* slab model of the orthorhombic Pbcn ZrO₂ (011) surface (free-standing, 8 cation layers), H₂O adsorbed on both surfaces at 2 per 38 Å² each, indexed to lattice parameters 5.0, 5.6 and 5.2 Å: PBEsol on r2SCAN+rVV10 geometries (remark: not checked against measurements; the Pbcn crystal isn't quite a minimum; it may have no barrier to the lower form; only metastable) E_rel w.r.t. monoclinic P21/c bulk and H₂O(g) at 0 K 241.7 meV per cation
* free-standing (100) slab of monoclinic (P21/c) Hf₀.₅Zr₀.₅O₂ with 6 cation layers, alternating Hf and Zr planes, 4 H₂O adsorbed per 27 Å² cell on each surface: r2SCAN on r2SCAN+rVV10 geometries (remark: not checked against measurements) E_rel w.r.t. monoclinic P21/c bulk and H₂O(g) at 0 K -248.0 meV per cation